According to r2SCAN with a full core hole, an O atom (neighbours Ga at 1.87 Å (which has 4 O), In at 2.11 Å (4 O), In at 2.15 Å (5 O); 2.5 Å from the defect) at an O vacancy (charge 0; the missing O was bonded to 3 In; nearest metals In at 1.8 Å, In at 2.3 Å, In at 2.3 Å, In at 3.1 Å and In at 3.6 Å) in amorphous phase of In-Ga-Zn-O with 10:1:1 cation stoichiometry (remark: such values missed their lab check; a learned potential made the glass; it may ionize in a larger cell) has an O K-edge onset energy relative to that of the same atom in the defect-free cell of -0.52 eV and an E_centroid(with defect) − E_centroid(without defect) for the same atom's O K-edge absorption of -0.07 eV.
According to r2SCAN, an N vacancy in the near-interface region of a SiO₂/Si₃N₄ heterostructure (1.8 Å into the amorphous Si₃N₄ from interface 1, site bonded to 3 Si, EF at the VBM of amorphous Si₃N₄, vs. N₂ molecules) (remark: one site in one model; the defect moves or rebonds away from this site; not checked against measurements) has an E^f (q = +1) of 2.73 eV and an E^f (q = 0) of 4.48 eV.
According to optB88-vdW//r2SCAN+rVV10, the reaction RuO4 → RuO3* + O* at a full inhibitor layer of bis(dimethylamino)dimethylsilane (bound by SiMe2(NMe2)2 → SiC6H17N2* + ½ H2; 1.9 per nm²) on clean ruthenium (0001) surface (1.57 nm² periodic slab model) (remark: not checked against measurements; other bonds change too; the inhibitors move aside, over an unknown barrier) has an energy change of reaction from isolated reactants to adsorbed products of -5.11 eV.
According to transition-state theory on ωB97M-V//r2SCAN+rVV10, the reaction O-H* + HfCp(OMe)3 → O-Hf(C5H5)(OMe)2* + MeOH (HfCp(OMe)3 = (cyclopentadienyl)trimethoxohafnium) on model SiOCH: methylated a-SiO₂, 2.8 Si-CH₃ nm⁻², 1.4 OH nm⁻² (in-plane cell area 1.45 nm², pressure of the gas 10 Pa) (remark: not checked against measurements; one patch of a glass that a learned potential made; the slab may have a lower form) has an Arrhenius activation energy for product desorption into the gas phase at 250 °C of 0.49 eV and a log10 of the rate coefficient for desorption of the gaseous product in s⁻¹ at 250 °C of 12.2.
At the a collision-limit estimate on r2SCAN-D4//PBE0-D3(BJ) level, the gas-phase reaction [AlCl2(NMe2)]2 → 2 AlCl2(NMe2) (remark: not checked against measurements) shows a log10 of the upper-bound first-order rate constant (s⁻¹) in the high-pressure limit at 200 °C of -9.2, a log10 of the upper-bound first-order rate constant (s⁻¹) in the high-pressure limit at 300 °C of -4.1 and a log10 of the upper-bound first-order rate constant (s⁻¹) in the high-pressure limit at 400 °C of -0.5.
According to ωB97M-V//ωB97X-D3(BJ), the protonolysis reaction Rh(CH₂CHCH₂)₃(g) + HCOOH(g) → Rh(CH₂CHCH₂)₂(HCOO)(g) + CH₃CHCH₂(g) (remark: this method missed its lab check on activation energies; part of the path wasn't followed, so the barrier may be higher) has a ΔH‡ (298 K, singlet path, vs. separated reactants) of 49.9 kJ/mol.
According to RPBE//rev-vdW-DF2, the reaction SiBr2Cl2* → SiBr2Cl* + Cl* on Si/Ti-terminated C54-TiSi2(131) (axes a < b < c) (remark: it probably has a faster way to split) has an ETS relative to the gas-phase reactant of 0.23 eV.
At the r2SCAN level, an O atom (bonded to 2 In and 1 Ga at 1.95 to 2.25 Å) in amorphous indium gallium oxide with an atomic In:Ga ratio of 2:1 (defect-free quenched configuration #2) (remark: such values missed their lab check; a learned potential made the glass) shows a ¹⁷O NMR quadrupolar coupling parameter C_Q of -5.67 MHz and a quadrupolar asymmetry parameter ηQ of 0.59.
At the r2SCAN+rVV10 level, an isolated slab with 10 metal-atom layers built from bulk ferroelectric Pca21 ZrO₂ in the (111) orientation (polar c axis, OH⁻ groups added to the positive face and H⁺ ions to the negative face, 1 of each per 46 Å² surface cell) (remark: not checked against measurements) shows a γ_surf (mean of both faces, relative to the crystal and free H2O at 0 K) of 1.17 J m⁻², a relative energy ΔE taking the bulk m-phase (P21/c) and isolated H₂O at 0 K as zero of 201.5 meV per cation, a ΔE_bulk of the parent phase relative to the m-phase (P21/c) of 34.8 meV per cation and a reaction energy relative to the bare film per pair of charges added to the surfaces, with uptake of H₂O (negative if favorable) of -3.288 eV.
According to scalar-relativistic Hartree-Fock, an isolated neutral Br–Sn atom pair (lowest-energy state found, zero impact parameter, as a function of c.m. collision energy) (remark: not checked against measurements) has a classical turning point at 1000 eV of 0.674 angstrom and a classical turning point at 3000 eV of 0.4745 angstrom.
According to r2SCAN+rVV10, the reaction Zr(acac)2* + F* + Hacac(g) → Zr(acac)3* + HF(g) at a top Zr atom (originally bonded to 6 F) on ZrF₄ (β polymorph), (100) surface (in-plane supercell area: 1.54 nm2) (remark: not checked against measurements; a state may be metastable; crowded by its periodic images) has a ΔE_uptake of the ligand of 0.28 eV.
At the rev-vdW-DF2 level, ClF₃ on unpassivated CoSi₂(111), Si-Co-Si trilayer-terminated (coverage 0.91 per nm², reacted: split into Cl (on Si) and 3 × F (on Si), 3 Cl-F bonds opened) (remark: distant slab atoms move, so it may depend on the cell's size) shows a min. d(F–Si), adsorbate F to surface Si of 1.61 angstrom.
At the r2SCAN+rVV10//rev-vdW-DF2 level, a (100) slab of IrAl (space group No. 221) (outer planes as cut: Al/Ir/Al/Ir at depths of 0.0/1.5/3.0/4.5 Å) (remark: not checked against measurements) shows a γ_surf (at mid-range chemical potentials) of 3.02 J m⁻².
According to CCSD(T)//ωB97X-D3(BJ), the gas-phase dissociative electron attachment e⁻ + TiH3Cl → TiH2Cl⁻ + H (remark: not checked against measurements) has a thermodynamic energy threshold E_thr at 0 K of 0.90 eV.
According to r2SCAN with half a core hole, the O atom (of those within 4 Å) whose 1s level changes most at an O vacancy (charge 0) in reduced-density amorphous InGaZnO₄ (ρ = 5.53 g cm⁻³) (remark: such values missed their lab check; a learned potential made the glass; some sites may ionize in a larger cell; some sites include a lasting rearrangement of the glass) has a site-averaged O K-edge onset shift ΔE_onset (16 sites, relative to the same atom in the defect-free cell) of -0.37 eV, a shift of the O K-edge absorption threshold with respect to the same atom in the absence of the defect, minimum across 16 sites of -1.15 eV, a maximum signed shift among 16 sites of the O K-edge NEXAFS onset from that of the same atom in the defect-free cell of 0.69 eV, a variability (1 SD) of the O K-edge absorption threshold shift across 16 sites of 0.41 eV, a chemical shift of the O K-edge NEXAFS onset from the same atom's defect-free value, mean across the 3 sites with 2 Ga and 1 Zn in the first coordination shell of -0.33 eV and a shift of the onset of the O K-edge absorption (relative to the same atom without the defect, mean over the 5 sites where it's bonded to 1 In, 1 Ga and 1 Zn) of -0.27 eV.
According to a collision-limit estimate on ωB97M(2)//PBE0-D3(BJ), the gas-phase reaction V(SH)4 → V(SH)3 + SH (remark: not checked against measurements) has a log10 of the upper-bound first-order rate constant (s⁻¹) in the high-pressure limit at 200 °C of -13.1, a log10 of the upper-bound first-order rate constant (s⁻¹) in the high-pressure limit at 300 °C of -7.6 and a log10 of the upper-bound first-order rate constant (s⁻¹) in the high-pressure limit at 400 °C of -3.7.